Relaxed structures from a DFT study of these cases:
- N on Si's site with added H near the interface of pseudomorphic Si0.75Ge0.25 on Si(001)
- N on Si's site near the interface of pseudomorphic Si0.75Ge0.25 on Si(001)

They can include metastable forms and reference structures, such as a clean host or a free molecule. Learned potentials proposed many of the starting structures, and made any amorphous part.

A periodic cell (Ge30HNSi209, charge +1, net moment 1 μB), relaxed in r2SCAN:
241
Lattice="12.174 0 0 0 12.174 0 0 0 32.9198" pbc="T T T"
Si 7.895 0.595 0.696
Si 11.534 1.853 0.7
Si 3.019 3.03 0.716
Si 6.66 4.282 0.696
Ge 10.315 5.471 0.716
Si 1.811 6.672 0.706
Si 5.457 7.923 0.72
Ge 9.099 9.12 0.741
Ge 0.593 10.31 0.708
Si 4.25 11.562 0.723
Ge 12.13 0.028 2.107
Si 3.635 1.212 2.086
Ge 7.284 2.439 2.091
Si 10.926 3.63 2.109
Si 2.389 4.846 2.071
Si 6.088 6.1 2.068
Si 9.719 7.282 2.148
Si 1.197 8.462 2.098
Si 4.839 9.738 2.098
Si 8.45 10.976 2.1
Si 0.562 4.285 3.444
Si 3.009 9.106 3.444
Si 1.827 0.603 3.458
Si 5.446 1.793 3.471
Si 9.125 3.024 3.498
Ge 4.236 5.489 3.454
Si 7.878 6.675 3.481
Si 11.558 7.886 3.482
Si 6.655 10.355 3.477
Ge 10.248 11.585 3.547
Ge 1.139 2.43 4.833
Si 3.594 7.315 4.847
Si 7.28 8.513 4.797
Si 10.949 9.705 4.83
Si 2.408 10.938 4.781
Si 6.064 0.008 4.859
Ge 4.851 3.614 4.895
Ge 8.486 4.828 4.922
Si 12.157 6.071 4.866
Si 9.629 1.268 4.964
Si 4.211 11.556 6.14
Si 2.966 3.056 6.236
Si 1.813 6.667 6.234
Ge 5.466 7.893 6.205
Ge 9.12 9.076 6.204
Ge 0.598 10.349 6.222
Si 7.779 0.681 6.349
Si 11.496 1.825 6.278
Si 10.36 5.463 6.267
Si 6.646 4.198 6.372
Si 3.391 1.123 7.413
Si 12.13 0.009 7.626
Si 10.945 3.652 7.646
Si 2.426 4.854 7.63
Si 6.08 6.078 7.629
Si 9.72 7.26 7.628
Si 1.206 8.487 7.583
Ge 4.859 9.792 7.596
Ge 8.539 10.978 7.607
Si 7.194 2.441 7.895
H 5.058 1.74 8.688
Si 1.784 0.586 8.986
Si 0.614 4.254 9.01
Si 4.315 5.337 8.971
Si 7.896 6.705 8.984
Ge 11.56 7.916 9.008
Ge 3.021 9.085 8.999
Si 6.682 10.46 8.966
Si 10.358 11.58 9.033
Si 9.138 3.068 9.059
N 5.875 2.068 9.261
Si 1.3 2.442 10.347
Si 5.098 3.499 10.296
Ge 6.188 0.206 10.365
Si 9.794 1.241 10.387
Si 8.534 4.915 10.383
Si 0.055 6.08 10.385
Ge 3.703 7.191 10.402
Ge 7.305 8.593 10.377
Si 10.972 9.772 10.411
Si 2.401 10.955 10.355
Si 3.172 3.001 11.667
Ge 4.243 11.656 11.704
Si 8.024 0.692 11.816
Ge 11.654 1.809 11.762
Si 6.763 4.269 11.766
Ge 10.37 5.537 11.757
Si 1.844 6.662 11.786
Si 5.518 7.885 11.778
Si 9.155 9.183 11.776
Si 0.635 10.343 11.769
Si 2.53 4.833 13.083
Si 6.119 6.079 13.149
Si 9.724 7.362 13.145
Si 1.27 8.522 13.115
Ge 4.918 9.754 13.13
Si 3.637 1.253 13.157
Si 7.373 2.487 13.167
Ge 10.997 3.671 13.18
Si 8.548 10.985 13.152
Si 0.044 12.136 13.167
Si 1.853 0.582 14.524
Ge 5.508 1.842 14.528
Si 0.716 4.25 14.486
Si 4.293 5.483 14.51
Si 7.935 6.708 14.521
Ge 11.586 7.959 14.508
Si 3.053 9.14 14.519
Si 6.75 10.372 14.539
Si 10.378 11.572 14.515
Si 9.147 3.09 14.563
Ge 9.749 1.227 15.92
Ge 1.258 2.427 15.917
Si 4.899 3.693 15.918
Si 8.544 4.905 15.914
Ge 0.065 6.07 15.897
Si 3.688 7.315 15.875
Si 7.332 8.531 15.89
Si 10.969 9.782 15.918
Si 2.458 10.95 15.899
Si 6.107 12.161 15.921
Si 7.903 0.601 17.302
Si 11.586 1.838 17.316
Si 3.102 3.063 17.296
Si 6.723 4.283 17.276
Si 10.369 5.475 17.281
Si 1.893 6.72 17.284
Si 5.504 7.925 17.253
Si 9.149 9.138 17.267
Si 0.629 10.369 17.271
Si 4.274 11.563 17.27
Si 3.681 1.22 18.64
Si 7.316 2.447 18.641
Si 2.467 4.885 18.647
Si 6.106 6.105 18.635
Si 9.766 7.313 18.631
Si 1.24 8.538 18.633
Si 4.885 9.74 18.632
Si 8.533 10.951 18.648
Si 0.022 0.005 18.653
Si 10.969 3.663 18.657
Si 1.849 0.619 20.005
Si 5.497 1.832 20.009
Si 9.14 3.048 20.009
Si 0.63 4.277 20.003
Si 4.286 5.491 20.009
Si 7.934 6.706 19.995
Si 11.587 7.922 19.996
Si 3.061 9.141 20.001
Si 6.705 10.346 20.005
Si 10.361 11.567 20.004
Si 6.1 0.001 21.366
Si 9.748 1.218 21.366
Si 1.231 2.445 21.363
Si 4.882 3.658 21.368
Si 8.529 4.877 21.363
Si 0.012 6.097 21.365
Si 3.663 7.313 21.366
Si 7.316 8.523 21.366
Si 10.969 9.742 21.364
Si 2.451 10.965 21.366
Si 7.923 0.608 22.729
Si 11.575 1.832 22.723
Si 3.052 3.052 22.727
Si 6.705 4.266 22.729
Si 10.356 5.484 22.723
Si 1.835 6.704 22.728
Si 5.487 7.917 22.728
Si 9.14 9.133 22.727
Si 0.619 10.354 22.724
Si 4.272 11.571 22.729
Si 0.004 0.005 24.087
Si 3.655 1.222 24.088
Si 7.309 2.435 24.088
Si 10.96 3.656 24.086
Si 2.436 4.875 24.089
Si 6.089 6.089 24.09
Si 9.742 7.306 24.089
Si 1.22 8.528 24.089
Si 4.875 9.742 24.089
Si 8.527 10.957 24.091
Si 1.827 0.614 25.45
Si 5.479 1.828 25.449
Si 9.133 3.043 25.449
Si 3.045 9.136 25.449
Si 0.609 4.264 25.451
Si 4.261 5.481 25.45
Si 7.915 6.696 25.45
Si 11.566 7.916 25.45
Si 6.697 10.349 25.451
Si 10.351 11.568 25.451
Si 6.08 0 26.812
Si 9.735 1.218 26.814
Si 1.212 2.437 26.814
Si 4.864 3.652 26.81
Si 8.515 4.866 26.811
Si 12.168 6.088 26.814
Si 3.646 7.307 26.809
Si 7.301 8.521 26.812
Si 10.954 9.74 26.813
Si 2.431 10.96 26.812
Si 7.903 0.608 28.172
Si 11.56 1.826 28.177
Si 3.039 3.046 28.174
Si 6.686 4.259 28.172
Si 10.339 5.474 28.172
Si 1.82 6.699 28.173
Si 5.47 7.913 28.169
Si 9.125 9.132 28.174
Si 0.605 10.348 28.174
Si 4.253 11.567 28.177
Si 3.639 1.219 29.54
Si 7.286 2.43 29.535
Si 10.943 3.649 29.539
Si 2.425 4.872 29.534
Si 6.068 6.084 29.53
Si 9.723 7.298 29.53
Si 1.21 8.523 29.538
Si 4.859 9.736 29.532
Si 8.508 10.957 29.536
Si 12.165 12.17 29.538
Si 1.812 0.608 30.903
Si 5.461 1.826 30.907
Si 9.109 3.037 30.894
Si 0.6 4.258 30.895
Si 4.245 5.48 30.903
Si 7.888 6.697 30.888
Si 11.55 7.903 30.886
Si 3.037 9.127 30.902
Si 6.679 10.347 30.897
Si 10.334 11.565 30.896
Si 8.472 4.862 32.239
Si 10.927 9.723 32.235
Si 9.72 1.214 32.262
Si 1.198 2.434 32.265
Si 4.839 3.652 32.269
Si 12.172 6.086 32.25
Si 3.637 7.303 32.275
Si 7.261 8.512 32.253
Si 2.446 10.96 32.257
Si 6.068 12.168 32.265

A periodic cell (Ge30HNSi209, charge +1, net moment 1 μB), relaxed in r2SCAN:
241
Lattice="12.174 0 0 0 12.174 0 0 0 32.9198" pbc="T T T"
Si 7.922 0.572 0.688
Si 11.569 1.834 0.704
Si 3.043 3.01 0.71
Si 6.689 4.261 0.691
Ge 10.362 5.445 0.733
Si 1.836 6.665 0.712
Si 5.477 7.897 0.7
Ge 9.13 9.092 0.723
Ge 0.634 10.289 0.701
Si 4.273 11.542 0.715
Ge 0.02 0.008 2.1
Si 3.665 1.193 2.08
Ge 7.321 2.417 2.083
Si 10.991 3.604 2.136
Si 2.408 4.825 2.06
Si 6.115 6.082 2.054
Si 9.753 7.265 2.145
Si 1.239 8.458 2.114
Si 4.86 9.706 2.076
Si 8.489 10.946 2.079
Ge 4.25 5.478 3.421
Si 6.687 10.297 3.432
Si 1.875 0.592 3.479
Si 5.48 1.767 3.455
Si 9.168 2.999 3.488
Si 0.637 4.238 3.496
Si 7.908 6.647 3.466
Si 11.594 7.863 3.483
Si 3.052 9.114 3.471
Ge 10.311 11.54 3.502
Si 3.608 7.284 4.835
Si 7.306 8.477 4.788
Si 10.997 9.687 4.828
Si 2.482 10.959 4.83
Si 6.115 12.12 4.794
Si 9.739 1.221 4.901
Ge 1.26 2.396 4.928
Ge 4.868 3.61 4.851
Ge 8.508 4.803 4.909
Si 0.003 6.043 4.87
Si 7.893 0.57 6.199
Si 1.825 6.65 6.23
Ge 5.487 7.821 6.185
Ge 9.16 9.036 6.184
Ge 0.642 10.352 6.227
Si 4.318 11.564 6.179
Si 11.548 1.806 6.286
Si 3.122 3.005 6.346
Si 6.65 4.15 6.323
Si 10.371 5.429 6.262
Si 0.104 0.042 7.646
Si 10.872 3.603 7.648
Si 2.403 4.838 7.637
Si 6.067 6.008 7.635
Si 9.724 7.223 7.62
Si 1.219 8.479 7.583
Ge 4.9 9.725 7.569
Ge 8.614 10.943 7.585
Si 3.936 1.181 7.654
Si 7.11 2.229 7.652
N 5.592 1.514 8.585
Si 6.747 10.332 8.922
Si 1.988 0.669 8.992
Si 8.981 2.972 8.998
Si 0.556 4.244 9.002
Si 4.224 5.468 8.994
Si 7.889 6.649 8.968
Ge 11.556 7.909 8.999
Ge 3.013 9.154 8.99
Si 10.44 11.588 9.013
H 5.329 2.299 9.231
Ge 6.099 0.061 10.194
Si 9.746 1.217 10.353
Si 1.267 2.461 10.353
Si 8.458 4.844 10.35
Si 0.012 6.072 10.383
Ge 3.642 7.296 10.425
Ge 7.311 8.517 10.375
Si 10.958 9.764 10.4
Si 2.371 10.992 10.364
Si 4.774 3.895 10.607
Si 7.91 0.698 11.705
Ge 11.596 1.812 11.735
Ge 10.302 5.513 11.725
Ge 4.215 11.667 11.689
Si 2.98 3.101 11.824
Si 6.699 4.33 11.813
Si 1.788 6.69 11.794
Si 5.492 7.908 11.789
Si 9.132 9.182 11.764
Si 0.6 10.359 11.763
Si 7.305 2.481 13.124
Si 9.688 7.356 13.13
Si 1.229 8.548 13.119
Ge 4.894 9.781 13.137
Si 8.479 11.01 13.097
Si 3.604 1.274 13.152
Ge 10.951 3.674 13.169
Si 2.409 4.918 13.198
Si 6.091 6.133 13.2
Si 12.172 12.153 13.152
Si 1.815 0.589 14.511
Ge 5.468 1.855 14.528
Si 9.088 3.086 14.529
Si 0.614 4.287 14.548
Si 4.254 5.511 14.54
Si 7.913 6.745 14.548
Ge 11.542 7.966 14.502
Si 3.022 9.153 14.517
Si 6.724 10.393 14.538
Si 10.317 11.591 14.48
Si 6.076 0.003 15.921
Ge 9.708 1.239 15.904
Ge 1.222 2.436 15.914
Si 4.865 3.706 15.923
Si 8.506 4.907 15.902
Ge 12.169 6.106 15.94
Si 3.655 7.342 15.895
Si 7.308 8.564 15.907
Si 10.917 9.801 15.895
Si 2.422 10.964 15.894
Si 7.873 0.615 17.301
Si 11.55 1.841 17.307
Si 3.068 3.071 17.295
Si 6.693 4.294 17.276
Si 10.31 5.486 17.3
Si 1.856 6.735 17.294
Si 5.478 7.946 17.262
Si 9.123 9.16 17.278
Si 0.586 10.378 17.255
Si 4.243 11.574 17.266
Si 12.165 0.012 18.647
Si 3.655 1.23 18.639
Si 7.292 2.46 18.642
Si 2.439 4.895 18.648
Si 6.081 6.118 18.635
Si 9.725 7.328 18.642
Si 1.206 8.556 18.633
Si 4.859 9.758 18.638
Si 10.942 3.668 18.655
Si 8.508 10.971 18.654
Si 1.824 0.623 19.999
Si 5.474 1.839 20.007
Si 9.119 3.053 20.01
Si 0.606 4.28 20.001
Si 4.264 5.497 20.006
Si 7.903 6.717 20.005
Si 11.56 7.927 19.997
Si 3.033 9.152 20
Si 6.683 10.358 20.009
Si 10.341 11.575 20.008
Si 6.084 0.012 21.368
Si 9.733 1.226 21.369
Si 1.214 2.449 21.36
Si 4.866 3.666 21.366
Si 8.513 4.884 21.363
Si 12.169 6.102 21.363
Si 3.644 7.321 21.363
Si 7.293 8.534 21.372
Si 10.95 9.747 21.366
Si 2.432 10.973 21.366
Si 7.911 0.611 22.731
Si 11.564 1.834 22.724
Si 3.04 3.053 22.724
Si 6.693 4.267 22.728
Si 10.344 5.486 22.723
Si 1.822 6.704 22.726
Si 5.469 7.921 22.73
Si 9.126 9.136 22.729
Si 0.605 10.355 22.725
Si 4.258 11.575 22.728
Si 12.171 0.006 24.087
Si 3.648 1.225 24.087
Si 7.303 2.438 24.088
Si 10.954 3.658 24.086
Si 2.43 4.875 24.087
Si 6.082 6.091 24.088
Si 9.736 7.307 24.088
Si 1.214 8.528 24.088
Si 4.866 9.746 24.09
Si 8.52 10.96 24.093
Si 1.824 0.61 25.448
Si 5.477 1.824 25.448
Si 9.131 3.041 25.448
Si 0.607 4.261 25.448
Si 4.258 5.476 25.448
Si 7.912 6.693 25.449
Si 11.563 7.912 25.449
Si 3.042 9.131 25.449
Si 6.694 10.346 25.451
Si 10.348 11.566 25.451
Si 9.739 1.216 26.814
Si 1.216 2.433 26.811
Si 4.869 3.648 26.809
Si 8.52 4.863 26.81
Si 12.172 6.084 26.811
Si 3.652 7.301 26.807
Si 7.306 8.517 26.81
Si 10.957 9.736 26.811
Si 2.434 10.956 26.809
Si 6.084 12.171 26.811
Si 7.912 0.6 28.172
Si 11.568 1.82 28.176
Si 3.046 3.035 28.17
Si 6.695 4.248 28.171
Si 10.347 5.466 28.17
Si 1.829 6.688 28.169
Si 5.482 7.9 28.167
Si 9.132 9.124 28.172
Si 0.612 10.339 28.17
Si 4.26 11.557 28.174
Si 3.652 1.209 29.536
Si 7.302 2.421 29.536
Si 10.959 3.643 29.54
Si 2.438 4.86 29.529
Si 6.085 6.071 29.531
Si 9.738 7.291 29.528
Si 1.224 8.513 29.531
Si 4.874 9.724 29.526
Si 8.524 10.949 29.535
Si 0.004 12.162 29.533
Si 1.829 0.593 30.897
Si 5.478 1.81 30.903
Si 9.131 3.023 30.896
Si 0.62 4.249 30.896
Si 4.261 5.461 30.897
Si 7.912 6.676 30.889
Si 11.569 7.891 30.881
Si 3.057 9.108 30.892
Si 6.696 10.332 30.891
Si 10.354 11.553 30.895
Si 8.509 4.846 32.249
Si 7.283 8.495 32.243
Si 10.958 9.711 32.231
Si 2.474 10.942 32.244
Si 9.749 1.201 32.265
Si 1.221 2.42 32.259
Si 4.863 3.635 32.264
Si 0.024 6.08 32.252
Si 3.654 7.281 32.265
Si 6.09 12.152 32.26

A periodic cell (Ge30HNSi209, charge +2), relaxed in r2SCAN:
241
Lattice="12.174 0 0 0 12.174 0 0 0 32.9198" pbc="T T T"
Si 7.898 0.592 0.696
Si 11.537 1.852 0.699
Si 3.019 3.028 0.713
Si 6.662 4.281 0.694
Ge 10.317 5.469 0.716
Si 1.818 6.673 0.709
Si 5.46 7.92 0.718
Ge 9.105 9.117 0.741
Ge 0.599 10.307 0.707
Si 4.253 11.559 0.722
Ge 12.127 0.025 2.103
Si 3.635 1.211 2.082
Ge 7.282 2.438 2.088
Si 10.923 3.627 2.108
Si 2.389 4.844 2.07
Si 6.089 6.1 2.069
Si 9.72 7.28 2.148
Si 1.2 8.467 2.102
Si 4.841 9.736 2.096
Si 8.451 10.974 2.098
Si 0.562 4.285 3.443
Ge 4.236 5.485 3.45
Si 1.833 0.599 3.458
Si 5.446 1.79 3.47
Si 9.124 3.023 3.498
Si 7.88 6.673 3.482
Si 11.561 7.883 3.483
Si 3.019 9.105 3.452
Si 6.659 10.351 3.476
Ge 10.254 11.583 3.551
Ge 1.128 2.421 4.824
Si 3.594 7.309 4.848
Si 7.281 8.511 4.8
Si 10.947 9.7 4.83
Si 2.404 10.941 4.789
Si 6.064 0.004 4.854
Ge 4.848 3.613 4.893
Ge 8.483 4.827 4.923
Si 12.155 6.07 4.868
Si 9.622 1.266 4.962
Si 2.968 3.047 6.239
Si 1.812 6.662 6.234
Ge 5.466 7.886 6.205
Ge 9.123 9.072 6.208
Ge 0.601 10.341 6.228
Si 4.223 11.559 6.154
Si 11.496 1.822 6.278
Si 10.358 5.46 6.267
Si 7.776 0.677 6.351
Si 6.643 4.196 6.371
Si 3.371 1.115 7.399
Si 12.126 0.005 7.618
Si 10.94 3.651 7.647
Si 2.419 4.849 7.629
Si 6.078 6.075 7.631
Si 9.718 7.257 7.632
Si 1.207 8.48 7.589
Ge 4.859 9.783 7.597
Ge 8.542 10.977 7.606
Si 7.186 2.439 7.894
H 5.057 1.741 8.692
Si 1.793 0.585 8.986
Si 0.61 4.25 9.01
Si 4.31 5.336 8.968
Si 7.894 6.703 8.986
Ge 11.558 7.913 9.01
Ge 3.021 9.083 9.004
Si 6.684 10.456 8.963
Si 10.362 11.581 9.041
Si 9.133 3.065 9.056
N 5.87 2.07 9.261
Si 1.292 2.439 10.347
Si 5.09 3.5 10.296
Ge 6.179 0.199 10.363
Si 9.784 1.241 10.39
Si 8.529 4.913 10.384
Si 0.052 6.079 10.387
Ge 3.701 7.187 10.402
Ge 7.303 8.594 10.378
Si 10.972 9.77 10.414
Si 2.399 10.953 10.357
Si 3.165 2.997 11.669
Ge 4.241 11.655 11.708
Si 8.015 0.683 11.815
Ge 11.649 1.808 11.764
Si 6.756 4.272 11.767
Ge 10.367 5.534 11.757
Si 1.842 6.66 11.786
Si 5.516 7.885 11.778
Si 9.154 9.182 11.777
Si 0.634 10.341 11.771
Si 2.526 4.831 13.082
Si 9.722 7.361 13.146
Si 1.27 8.521 13.116
Ge 4.915 9.753 13.131
Si 3.635 1.254 13.159
Si 7.367 2.485 13.162
Ge 10.995 3.672 13.181
Si 6.119 6.081 13.151
Si 8.547 10.984 13.155
Si 0.042 12.136 13.168
Si 1.852 0.583 14.526
Ge 5.509 1.843 14.53
Si 0.716 4.25 14.489
Si 4.291 5.484 14.509
Si 7.934 6.71 14.523
Ge 11.585 7.958 14.507
Si 3.052 9.14 14.521
Si 6.749 10.371 14.54
Si 10.379 11.571 14.517
Si 9.145 3.089 14.56
Ge 9.748 1.229 15.919
Ge 1.256 2.429 15.919
Si 4.896 3.697 15.917
Si 8.541 4.906 15.912
Ge 0.063 6.072 15.898
Si 3.687 7.316 15.876
Si 7.332 8.533 15.893
Si 10.969 9.782 15.92
Si 2.458 10.952 15.9
Si 6.106 12.162 15.921
Si 7.904 0.603 17.302
Si 11.586 1.84 17.317
Si 3.103 3.065 17.297
Si 6.724 4.285 17.276
Si 10.368 5.475 17.28
Si 1.893 6.722 17.285
Si 5.504 7.927 17.253
Si 9.15 9.141 17.269
Si 0.629 10.37 17.271
Si 4.275 11.565 17.271
Si 3.68 1.223 18.642
Si 7.314 2.45 18.641
Si 2.465 4.888 18.648
Si 6.104 6.108 18.635
Si 9.764 7.315 18.63
Si 1.24 8.541 18.634
Si 4.885 9.742 18.633
Si 8.533 10.955 18.649
Si 0.021 0.008 18.653
Si 10.968 3.666 18.658
Si 1.85 0.622 20.005
Si 5.498 1.834 20.01
Si 9.141 3.05 20.009
Si 0.631 4.278 20.003
Si 4.287 5.493 20.009
Si 7.935 6.708 19.995
Si 11.588 7.923 19.995
Si 3.062 9.143 20.002
Si 6.707 10.349 20.005
Si 10.363 11.57 20.005
Si 6.101 0.005 21.367
Si 9.749 1.223 21.366
Si 1.23 2.448 21.363
Si 4.882 3.662 21.368
Si 8.528 4.88 21.363
Si 0.012 6.101 21.364
Si 3.662 7.317 21.367
Si 7.315 8.527 21.366
Si 10.969 9.745 21.364
Si 2.45 10.968 21.366
Si 7.925 0.611 22.728
Si 11.577 1.835 22.723
Si 3.054 3.054 22.727
Si 6.708 4.268 22.729
Si 10.359 5.486 22.723
Si 1.837 6.705 22.728
Si 5.49 7.919 22.728
Si 9.143 9.136 22.726
Si 0.621 10.356 22.724
Si 4.274 11.574 22.728
Si 0.004 0.008 24.086
Si 3.655 1.226 24.088
Si 7.309 2.439 24.088
Si 10.96 3.659 24.087
Si 2.437 4.878 24.09
Si 6.089 6.092 24.09
Si 9.742 7.309 24.087
Si 1.22 8.531 24.088
Si 4.875 9.746 24.088
Si 8.527 10.961 24.091
Si 1.829 0.615 25.448
Si 5.482 1.83 25.448
Si 9.135 3.046 25.448
Si 4.264 5.482 25.45
Si 7.918 6.698 25.45
Si 11.569 7.917 25.449
Si 3.048 9.136 25.448
Si 0.611 4.266 25.45
Si 6.7 10.35 25.45
Si 10.354 11.57 25.451
Si 6.08 0.003 26.81
Si 9.736 1.222 26.814
Si 1.212 2.439 26.813
Si 4.865 3.655 26.81
Si 8.516 4.869 26.811
Si 12.169 6.091 26.813
Si 3.647 7.309 26.808
Si 7.302 8.524 26.811
Si 10.953 9.743 26.811
Si 2.431 10.962 26.81
Si 7.905 0.609 28.171
Si 11.563 1.827 28.177
Si 3.041 3.045 28.172
Si 6.689 4.259 28.172
Si 10.343 5.475 28.172
Si 1.824 6.699 28.172
Si 5.474 7.913 28.168
Si 9.128 9.132 28.173
Si 0.607 10.348 28.171
Si 4.256 11.567 28.175
Si 3.639 1.22 29.538
Si 7.286 2.431 29.534
Si 10.945 3.653 29.541
Si 2.426 4.873 29.532
Si 6.068 6.086 29.529
Si 9.724 7.301 29.53
Si 1.211 8.524 29.535
Si 4.86 9.736 29.53
Si 8.507 10.958 29.534
Si 12.165 12.171 29.535
Si 1.814 0.606 30.9
Si 5.463 1.825 30.905
Si 9.112 3.036 30.893
Si 0.605 4.259 30.895
Si 4.248 5.479 30.9
Si 7.892 6.696 30.887
Si 11.556 7.902 30.886
Si 3.042 9.126 30.9
Si 6.683 10.346 30.896
Si 10.336 11.564 30.894
Si 8.472 4.863 32.238
Si 10.927 9.723 32.233
Si 9.719 1.214 32.26
Si 1.199 2.433 32.262
Si 4.838 3.652 32.267
Si 0 6.089 32.254
Si 3.639 7.302 32.273
Si 7.261 8.513 32.252
Si 2.448 10.959 32.254
Si 6.067 12.168 32.263
